Calculated properties

compound; space group; case; method; result
ZrPt2Ce8O20; #1; -; r2SCAN+U; "mass density 7.77 g/cm³; energy relative to competing phases 45 meV per atom"
NiAs2O4; #135; (110) slab; r2SCAN+U+rVV10; surface energy 0.53 J/m²